Calculated properties

* chlorine at the [11̄0] tilt Σ3 (111) symmetric coincidence-site-lattice grain boundary in BCC W, 1 solute atom per 0.70 nm²: r2SCAN (remark: not checked against measurements) solute energy at the most stable free-surface site on either side of the fracture, relative to substitutional solution in bulk W (negative = segregates) -7.48 eV
* gaseous AsFCl2, name: dichlorofluoroarsine: binary-encounter-Bethe (BEB) theory on G0W0 levels//ωB97X-D3(BJ) (remark: not checked against measurements) total electron impact ionisation cross-section at 100 eV 10.7 Å², total electron impact ionisation cross-section at 200 eV 8.50 Å², total electron impact ionisation cross-section at 500 eV 5.00 Å², total electron impact ionisation cross-section at 1000 eV 3.03 Å²